DFT results

Compound  System  Method  Remark  E_seg,min (from a substitutional site in bulk MoSi2, negative if bound) [eV]
Mn substituting for Si at the (112)[1-10] symmetric tilt grain boundary in C11b MoSi2  one solute atom per 0.82 nm²  RPBE  not checked against measurements; the solute relaxes over 1 Å off that site  -0.74